FePd2Cu (I4/mmm), (100) surface, 9.7 Å film by PBEsol → surface energy σ 2.06 J m-2
TiVCrMn(110) (No. 216), slab thickness = 6.2 Å by MACE-MPA-0 (machine-learned potential) → surface energy σ 2.38 J m-2
Cd<sub>3</sub>S<sub>2</sub>Se(010) (No. 9), slab thickness = 7.3 Å by PET-MAD-S 1.6 (machine-learned potential) → surface energy σ 0.37 J m-2
V<sub>3</sub>Cr<sub>4</sub>(11-20) (No. 160), slab thickness = 4.0 Å by SevenNet-l3i5 (machine-learned potential) → surface energy σ 3.00 J m-2
Ba<sub>2</sub>IrO<sub>6</sub>(110) (No. 225), slab thickness = 5.7 Å by PBEsol → surface energy σ 0.38 J m-2
V<sub>3</sub>PdCu(110) (No. 107), slab thickness = 6.4 Å by r²SCAN+SOC → surface energy σ 2.32 J m-2
Nb2W5 (R-3m), (10-11) surface, 7.6 Å film by PBEsol → surface energy σ 3.70 J m-2
Zr4GeSi (P4/mcc), (101) surface, 8.3 Å film by HISS (remark: doubtful: it includes the strain energy of another functional's geometry) → surface energy σ 2.20 J m-2
CaZn<sub>4</sub>Al<sub>2</sub>(101) (No. 139), slab thickness = 8.2 Å by r2SCAN → surface energy σ 0.89 J m-2
Ca5Zn4Ga (P4/mmm), (101) surface, 14.2 Å film by SG4 (remark: doubtful: it includes the strain energy of another functional's geometry) → surface energy σ 0.92 J m-2
Mg<sub>2</sub>Pd(101) (No. 140), slab thickness = 6.3 Å by PET-OMAD-S (machine-learned potential) → surface energy σ 1.04 J m-2
Ta<sub>5</sub>W<sub>4</sub>Al(101) (No. 123), slab thickness = 9.6 Å by EAM (force field) → surface energy σ 2.36 J m-2
ScBi3O6 (P21/c), (010) surface, 6.2 Å film by HSE06 → surface energy σ 0.43 J m-2
Al2PAs (Pmn21), (100) surface, 9.8 Å film by PET-OMAD-S (machine-learned potential) → surface energy σ 0.81 J m-2
Ag<sub>3</sub>Cu<sub>2</sub>(101) (No. 129), slab thickness = 8.4 Å by PBEsol → surface energy σ 1.38 J m-2
Co<sub>3</sub>Ag(11-20) (No. 187), slab thickness = 3.9 Å by WC (remark: doubtful: it includes the strain energy of another functional's geometry) → surface energy σ 2.60 J m-2